Calculated properties

Compound, Case, Theory, Remark, Quadrupole coupling C_Q of ¹⁷O [MHz]
"InGaZnO4 (amorphous, low density, 4.75 g/cm³)", "O atom (bonded to 2 In and 1 Ga at 1.82 to 2.24 Å), defect-free, quenched sample 7", LAK on r2SCAN geometries, "such values missed their lab check; a learned potential made the glass; the sign means little, as η is near 1", -4.97